{"formula": "4H-silicon carbide", "sg": "P63mc", "case": "magnesium–phosphorus complex (MgSi–PSi), 4H polytype, charge -1, on the Si site with 4 C at 1.88 to 1.89 Å, atom: C with 1 P at 1.73 Å, 2 Si at 1.85 to 1.86 Å and 1 Mg at 2.11 Å, 1.7 Å from the defect", "xc": "PBEsol ΔSCF on r²SCAN geometries", "remark": "such values missed their lab check", "core-level C 1s binding-energy shift (relative to the same site in the perfect crystal) [eV]": -0.73, "core-level C 1s binding-energy shift (relative to the mean over C's sites in the perfect crystal) [eV]": -0.76}
{"formula": "reactant complex of the gas-phase protolysis Pt(CH3)(cod)Cl + HCl → Pt(cod)Cl2 + CH4", "case": "singlet; cod: 1,5-cyclooctadiene", "xc": "ωB97M-V//ωB97X-D3(BJ)", "remark": "not checked against measurements", "enthalpy at 298 K relative to the separated reactants [kJ/mol]": -31.1}
{"formula": "pristine Ru(0001) slab", "case": "band of the bend of CH bonded to two C and Ru (mixed with the C-C stretch of CH3 bonded to C; the 2nd highest in wavenumber of 4 such; 2 modes per cell) at the reacting site after the step Cu(acac)2 → Cu(acac)* + acac*, A_cell = 1.0 nm²", "xc": "r²SCAN+rVV10", "remark": "not checked against measurements; the product may have lower forms", "infrared intensity (per cell, field normal to the surface) [km/mol]": 1.1}
{"formula": "ZrO2:(La,Ta) in the polar Pca2₁ phase, on 6.25% and 6.25% of cation sites respectively", "case": "film constrained in plane to the (001) net of the polar phase, biaxially strained by -2%, own lowest-energy orientation, alloy modeled by one Zr28La2Ta2O64 SQS", "xc": "PBEsol", "remark": "not checked against measurements", "shortest edge of the pseudocubic cell [Å]": 4.984, "middle edge of the pseudocubic cell [Å]": 5.171, "longest edge of the pseudocubic cell [Å]": 5.298}
{"formula": "clean AlN(10-10)", "case": "surface N atom (bonded to 3 Al, and to Ga of the adsorbate; 0.1 Å above the adsorbate-free surface's top heavy atom; one of 2 alike) beside reacted GaEt3 (split into C4H10Ga (on Al and N) and C2H5 (on Al)), at a coverage of 1.08/nm²", "xc": "r²SCAN+rVV10", "remark": "other products may be lower", "shortest bond length N-Al [Å]": 1.83, "longest bond length N-Al [Å]": 1.92, "bond length N-Ga (to the adsorbate) [Å]": 2.06}
{"formula": "the aqueous equilibrium [Cr(C2HO4)(H2O)4]²⁺ ⇌ [Cr(C2O4)(H2O)4]⁺ + H⁺", "case": "ligand, in any protonation state: oxalate", "xc": "LC-ωPBE-D3(BJ)/SMD//B3LYP-D4 with no outer waters and a literature proton hydration energy", "remark": "the same calculation in ωB97M-V/SMD missed its lab check; the method's mean absolute error on like measurements is 4.1 log units", "pKa at 25 °C": -8.6}
{"formula": "diniobium nitride", "sg": "P-31m", "case": "fluorine interstitial defect (F(i)), another low-energy site, F with 6 Nb and 2 N neighbors, 2.17 Å from the nearest ideal Nb lattice position", "xc": "r²SCAN", "remark": "not checked against measurements", "relative energy (above r2SCAN's most stable site, which has F next to 4 Nb and 3 N; without zero-point energy) [eV]": 0.23}
{"formula": "gaseous SiCl2(OtBu)", "case": "name: (tert-butoxo)dichlorosilicon", "xc": "G0W0@ωB97X-D3(BJ)//ωB97X-D3(BJ)", "remark": "not checked against measurements", "binding energy of occupied level 19 (counted from the highest, with levels of like energy grouped) [eV]": 16.0, "binding energy of occupied level 20 (counted from the highest, with levels of like energy grouped) [eV]": 16.1, "binding energy of occupied level 21 (counted from the highest, with levels of like energy grouped) [eV]": 17.2, "binding energy of occupied level 22 (counted from the highest, with levels of like energy grouped) [eV]": 19.7, "binding energy of occupied level 23 (counted from the highest, with levels of like energy grouped) [eV]": 22.9, "binding energy of occupied level 24 (counted from the highest, with levels of like energy grouped) [eV]": 25.1}
{"formula": "β-phase Si3N4(0001) with 6.0 OH and 6.0 NH per nm² and 2.7 HF per nm² adsorbed on it", "case": "A = 1.50 nm² per surface cell", "xc": "HSE06//r²SCAN+rVV10", "remark": "a rebuilt layer, which a real surface needn't reach; the starting surface has a lower form", "shift of the vacuum level from the unmodified surface (against the potential deep in the slab) [eV]": -1.16}
{"formula": "GaN(0001), with three Cl for every four top Ga atoms", "case": "recoil ejection of Cl from the surface, kick along the outward normal to the Cl atom, which has 1 Cl-Ga bond to the surface and is outermost, 1.05 nm² cell at 0 K", "xc": "r²SCAN+rVV10 on r²SCAN geometries", "remark": "not checked against measurements", "frozen-atom removal energy (to take neutral Cl far away with every atom frozen) [eV]": 4.44}
{"formula": "a-InGaZnO4 model prepared by cooling at 3 K/ps", "case": "Zn atom (neighbours O at 1.91, 1.95 and 2.01 Å; nearest metal Zn at 2.84 Å; 1.88 Å from the defect) at an O vacancy with one H 2.8 Å away (charge 0; as H on metal; the missing O was bonded to 1 Ga and 3 Zn; the metals nearest to the vacant site are Zn at 1.9 Å, In at 2.2 Å, Zn at 2.6 Å, Zn at 2.7 Å and Zn at 3.1 Å)", "xc": "LAK on r²SCAN geometries", "remark": "not checked against measurements; a learned potential made the glass; it may ionize in a larger cell; the isotropic part lacks core polarization; this form is never the stable one in HSE06", "isotropic ⁶⁷Zn hyperfine coupling [MHz]": 241, "principal ⁶⁷Zn hyperfine value (smallest in size) [MHz]": 233, "principal ⁶⁷Zn hyperfine value (middle in size) [MHz]": 234, "principal ⁶⁷Zn hyperfine value (largest in size) [MHz]": 257}
{"formula": "the aqueous cleavage of the Si-O bond of Si(OH)3-OSi(NH2)3 (a cluster model of silicon oxynitride) by H3PO4", "case": "3 further explicit waters, etchant at 1 mol/L, associative path", "xc": "LC-ωPBE-D3(BJ)/SMD//B3LYP-D4", "remark": "this method missed its lab check; the change with temperature is unreliable", "log10 of the Eyring rate per bond in s⁻¹ (80 °C, 1 mol/L of etchant)": 3.5, "log10 of the Eyring rate per bond in s⁻¹ (160 °C, 1 mol/L of etchant)": 4.8}